Calculated properties

Within DFT (PBE), SrAl2HfO6 (Imm2) (remark: doubtful) is found to have a directionally averaged hole effective mass (harmonic mean) of 1.216 m_0.

Within GLLB-SC, a 2D form of GeP (biaxial strain ε_∥ = -2.4%) (remark: doubtful) is found to have a directionally averaged hole effective mass (harmonic mean) of 0.328 m_0.

AlB3N4 (Amm2) (at 2 GPa) was studied in GFN1-xTB (tight binding) (remark: doubtful), where its directionally averaged hole effective mass (harmonic mean) equals 1.399 m_0.

In2BP2As (Imm2) was studied in PBEsol+D3 (remark: doubtful: the gap is so narrow that the bands may be inverted), where its directionally averaged hole effective mass (harmonic mean) equals 0.128 m_0.

the lithium lanthanum iron oxide LiLa2FeO6 (R-3) (biaxially strained by -2.4% in the (0001) plane) was studied in r2SCAN meta-GGA, where its directionally averaged hole effective mass (harmonic mean) equals 1.198 m_0, its largest local magnetic moment (spin contribution) equals 2.514 μB, its elastic strain energy equals 10.89 meV per atom and its avg. in-plane stress (+ = tension) equals -6.255 GPa.

Within rSCAN, InPO4 (Pnma) (remark: doubtful) is found to have a directionally averaged hole effective mass (harmonic mean) of 2.111 m_0.

the lanthanum lutetium scandium oxide LaLuSc2O6 (I-42m) was studied in DFT (PBE) (remark: doubtful), where its directionally averaged hole effective mass (harmonic mean) equals 1.013 m_0.

Within DFT (PBEsol), MoSeTe (P-6m2) (remark: doubtful) is found to have a directionally averaged hole effective mass (harmonic mean) of 0.990 m_0.

β-tridymite SiO2 (biaxially strained by -1% in the (11-20) plane) was studied in DFT (PBE) (remark: doubtful), where its directionally averaged hole effective mass (harmonic mean) equals 1.490 m_0 and its elastic strain energy equals 2.548 meV per atom.

the barium strontium titanium oxide BaSrTi2O6 (Amm2) (biaxially strained by +1% in the (010) plane) was studied in DFT (PBEsol), where its directionally averaged hole effective mass (harmonic mean) equals 1.199 m_0, its elastic strain energy equals 2.410 meV per atom and its avg. in-plane stress (+ = tension) equals 3.225 GPa.

BN (P63/mmc) was studied in rVV10 (remark: doubtful), where its directionally averaged hole effective mass (harmonic mean) equals 1.176 m_0.

Ga5AlP4As2 (Cm) was studied in DFT (PBEsol), where its directionally averaged hole effective mass (harmonic mean) equals 0.192 m_0, its arithmetic mean of the Voigt and Reuss shear moduli equals 48.48 GPa, its E_VRH equals 121.0 GPa, its Poisson's ratio (Voigt–Reuss–Hill average) equals 0.248 and its estimated Vickers hardness (empirical correlation) equals 7.321 GPa.

In5P4As (I-4m2) was studied in r2SCAN meta-GGA, where its directionally averaged hole effective mass (harmonic mean) equals 0.140 m_0.

Within PBE+D3, rock-salt BaO is found to have a directionally averaged hole effective mass (harmonic mean) of 1.031 m_0, an arithmetic mean of the Voigt and Reuss shear moduli of 37.68 GPa, an E_VRH of 96.07 GPa, a stiffness matrix element C11 of 127.4 GPa and a stiffness matrix element C12 of 42.92 GPa. Measurements on it find a shear modulus of 36 GPa (298 K), a C11 of 126 GPa and a C12 of 50 GPa.

Within r2SCAN meta-GGA, the hafnium zirconium oxide HfZr3O8 (C222) (biaxially strained by +1.5% in the (001) plane) (remark: doubtful) is found to have a directionally averaged hole effective mass (harmonic mean) of 1.281 m_0.

the lithium barium gallium phosphide LiBaGaP2 (I-4m2) (+2% strain along [001], no Poisson relaxation) was studied in DFT (PBEsol), where its directionally averaged hole effective mass (harmonic mean) equals 0.230 m_0, its elastic strain energy equals 2.351 meV per atom and its tension-positive uniaxial stress equals 1.895 GPa.